Computed values

| formula | symmetry | functional | result |
|---|---|---|---|
| thallium manganese iron chloride TlMnFeCl<sub>6</sub> | P312 | r2SCAN+U+rVV10 | magnitude of the Mn spin magnetic moment with spin-orbit coupling 4.47 μ_B; magnitude of the Fe spin magnetic moment with spin-orbit coupling 4.06 μ_B |
| uranium oxytelluride | P4/nmm | r²SCAN | magnitude of the U spin magnetic moment with spin-orbit coupling 1.68 μ_B; total spin magnetic moment with spin-orbit coupling 1.95 μB per formula unit |
| vanadium tungsten selenide V<sub>2</sub>WSe<sub>6</sub> | C2/m | r2SCAN+rVV10 | magnitude of the V spin magnetic moment with spin-orbit coupling 1.17 μ_B |
| CsCeI4 | C2/c | r2SCAN+U | magnitude of the Ce spin magnetic moment with spin-orbit coupling 1.01 μ_B; total spin magnetic moment with spin-orbit coupling 0.99 μB per formula unit |
| Mn<sub>3</sub>Rh<sub>12</sub>Ir intermetallic | P4/mmm | r²SCAN | magnitude of the Mn spin magnetic moment with spin-orbit coupling 3.73 μ_B |
| potassium lithium neptunium oxide K<sub>2</sub>Li<sub>2</sub>NpO<sub>4</sub> | C2/m | r2SCAN+U | magnitude of the Np spin magnetic moment with spin-orbit coupling 2.47 μ_B; total spin magnetic moment with spin-orbit coupling 2.86 μB per formula unit |
| Pb3IrO7 | Cmcm | r²SCAN | magnitude of the Ir spin magnetic moment with spin-orbit coupling 0.33 μ_B |
| thallium manganese hafnium sulfide TlMnHfS<sub>3</sub> | Cmcm | r²SCAN | magnitude of the Mn spin magnetic moment with spin-orbit coupling 3.70 μ_B; magnitude of the Hf spin magnetic moment with spin-orbit coupling 0.18 μ_B |
| BiMn<sub>2</sub>O<sub>2</sub>(PO<sub>4</sub>) | Pnma | r2SCAN+U | magnitude of the Mn spin magnetic moment with spin-orbit coupling 4.16 μ_B |
| CaCuCmO<sub>3</sub>Cl | P4/nmm | r²SCAN | magnitude of the Cu spin magnetic moment with spin-orbit coupling 0.48 μ_B; abs(m<sub>s</sub>) on Cm (SOC) 6.14 μ_B |
| francium manganese telluride Fr<sub>2</sub>MnTe<sub>2</sub> | Ibam | r2SCAN+rVV10 | magnitude of the Mn spin magnetic moment with spin-orbit coupling 4.33 μ_B |
| RaFeAtO6 | P312 | r2SCAN+U | magnitude of the Fe spin magnetic moment with spin-orbit coupling 4.00 μ_B |